In2ScLuN4 (R-3m, #166) by LAK (remark: doubtful: it includes the strain energy of another functional's geometry) → heat of formation -0.97 eV per atom
Ru3V (Pm-3m, #221) by optB88-vdW → heat of formation -0.09 eV per atom
SnH (R-3m, #166) by r2SCAN+D3(BJ) → volume 19.6 Å^3/atom
Nb4N5 (I4/m, #87), (001) biaxial strain, ε = +1.6% by LDA (VWN) → electronic density of states near the Fermi level (within about 0.2 eV) 0.254 states/eV per atom
CuLaGe2 (R-3m, #166) by GGA-PBEsol → incompressibility 90 GPa
ThCdF6 (Fm-3m, #225), lattice parameters set to CaThF6 values by PET-MAD-S 1.6 (machine-learned potential) → lowest zone-centre optic mode frequency (negative when imaginary) 39.32 cm-1
Pb3Ge5 (Amm2, #38) by r²SCAN → volume 29.5 Å^3/atom
MgSr2BN3 (P4/mmm, #123) by GGA-PBEsol (remark: without LO-TO splitting) → top zone-centre optical mode 1738 cm-1
CaRhN (P4/mmm) by r²SCAN → electronic density of states near the Fermi level (within about 0.2 eV) 0.406 states/eV per atom, average band velocity magnitude at E_F 6.975 10⁵ m/s, free-carrier plasma energy averaged over all directions 5.915 eV, intraband plasma energy for polarisation parallel to the basal plane 2.549 eV, c-axis unscreened plasma energy 9.589 eV, orientation-averaged ρλ product 10.93 10⁻¹⁶ Ω m²
L10 CrPt (P4/mmm) by SCAN → calculated bandgap energy 0.00 eV
BiLi2K (Pmmn, #59) by PET-OMAD-S+D3(BJ) (machine-learned potential) (remark: without LO-TO splitting) → top zone-centre optical mode 391 cm-1
Ag3SO4F (P-43m), -1% uniaxial strain along [110] by HSE06 → density ρ 5.639 g/cm^3, mean distance to the closest neighbouring atom 1.937 angstrom, smallest first-neighbour distance of oxygen 1.478 angstrom, longest O–neighbour distance in the first coordination sphere 1.480 angstrom, mean lateral strain ε_lat 0.477 %